| Compound | System | Functional | Remark | Result |
|---|---|---|---|---|
| amorphous InGaZnO4 of low density (5.24 g/cm³) | O atom (bonded to 1 In, 1 Ga and 1 Zn; 2.92 Å from the defect) at an O vacancy holding one H (charge -1; as H on metal; the missing O was bonded to 1 In, 1 Ga and 1 Zn; nearest metals Ga at 1.7 Å, Zn at 1.9 Å, Zn at 2.9 Å, In at 3.2 Å and In at 3.6 Å) | LAK on r2SCAN geometries | such values missed their lab check; a learned potential made the glass; it may ionize in a larger cell; metals trap two of the electrons, and in HSE06 such forms are almost never as stable as charge +1 | ¹⁷O NMR quadrupolar coupling parameter C_Q 4.23 MHz |
| amorphous In2O3 | O atom (neighbours In at 2.09 Å (which has 6 O), In at 2.14 Å (5 O), In at 2.17 Å (6 O), In at 2.20 Å (5 O); 3.01 Å from the defect) at an O vacancy (charge 0; the missing O was bonded to 4 In; nearest metals In at 1.6 Å, In at 1.8 Å, In at 2.2 Å, In at 2.5 Å and In at 3.6 Å) | LAK on r2SCAN geometries | such values missed their lab check; a learned potential made the glass | ¹⁷O NMR quadrupolar coupling parameter C_Q -1.63 MHz; EFG tensor asymmetry 0.24 |